compound, space group, system, method, remark, result
AlNi, Pm3̄m, "Sn at the Al position (SnAl), chemical-potential range limited by precipitation of the pure elements or by vacancies forming spontaneously, without other compounds as competing phases", optB86b-vdW on r2SCAN geometries, not checked against measurements, heat of solution of bulk tin at the Ni-rich limit 0.26 eV; heat of solution of bulk tin at the Al-rich limit 1.32 eV
an extra Cs atom in amorphous InGaZnO4, -, "charge +1, Fermi level at mid-gap, mean over cells' lowest sites", PBEsol on r2SCAN geometries, not checked against measurements; a learned potential made the glass, solution energy with bulk cesium as the reference state -1.43 eV; E_sol vs. isolated Cs atom -2.20 eV
SiO₂ glass, -, "one CH4 molecule, most stable site in a single supercell, center 3.51 Å from the nearest unperturbed host atom, shortest guest–host distance d(H–O) = 2.87 Å", r2SCAN on r2SCAN+rVV10 geometries, not checked against measurements; a learned potential made the glass, "incorporation energy E_inc (free-gas reference, negative means bound) -0.14 eV"
rhodium interstitial in amorphous W₂C, -, "initial guess: largest voids, structure relaxed, mean across sites", r²SCAN, not checked against measurements; a learned potential made the glass; the glass settled further at some sites, solution energy with bulk rhodium as the reference state 0.39 eV
Cu interstitial in a-SiOCN with 11% H, -, "+1 charge state, Fermi level at the middle of the gap, averaged over supercells using the most stable site in each", r2SCAN+rVV10 on r2SCAN geometries, not checked against measurements; the glass is a bond-switching model, solution energy with bulk copper as the reference state 2.01 eV; E_sol vs. isolated Cu atom -2.12 eV
interstitial Mo solute atom in hydrogenated amorphous silicon carbonitride SiCN:H (39% H), -, "+2 charge state, Fermi level at the middle of the gap, averaged over supercells using the most stable site in each", r2SCAN+rVV10 on r2SCAN geometries, not checked against measurements; the glass is a bond-switching model; the glass settled further in some cells, solution energy with bulk molybdenum as the reference state 5.12 eV; E_sol vs. isolated Mo atom -0.86 eV
an extra Zn atom in amorphous Al3O3N, -, "charge 0, mean over cells' lowest sites", DD-PBE0 on r2SCAN geometries, not checked against measurements; a learned potential made the glass, E_sol vs. isolated Zn atom 1.09 eV
an extra Al atom in amorphous Al3O3N, -, "charge +1, Fermi level at mid-gap, mean over cells' lowest sites", r2SCAN+rVV10 on r2SCAN geometries, not checked against measurements; a learned potential made the glass, solution energy with bulk aluminum as the reference state 0.22 eV; E_sol vs. isolated Al atom -3.52 eV
amorphous silicon oxycarbide with 9% C and no H (modelled as Si42C10O64), -, "one CO molecule, at one cell's lowest site, centred 3.07 Å from the nearest atom of the undisturbed glass, closest contact C to O 2.94 Å", r2SCAN on r2SCAN+rVV10 geometries, "not checked against measurements; the glass is a bond-switching model; for the intact gas, which may also react with the glass", "incorporation energy E_inc (free-gas reference, negative means bound) -0.11 eV"
rhodium interstitial in amorphous Al₂O₃, -, "total cell charge 0, mean over cells of the lowest-energy site", HSE06 on r2SCAN geometries, not checked against measurements; a learned potential made the glass, E_sol vs. isolated Rh atom -1.56 eV
extra ruthenium atom in sp² amorphous BN, -, "+1 charge state, Fermi level at the middle of the gap, averaged over supercells using the most stable site in each", r²SCAN, not checked against measurements; the glass is a bond-switching model; the glass settled further in some cells, solution energy with bulk ruthenium as the reference state 2.72 eV; E_sol vs. isolated Ru atom -3.55 eV
lanthanum interstitial in amorphous TiO₂, -, "+3 charge state, Fermi level at the middle of the gap, averaged over supercells using the most stable site in each", HSE06 on r2SCAN geometries, not checked against measurements; a learned potential made the glass, E_sol vs. isolated La atom -13.36 eV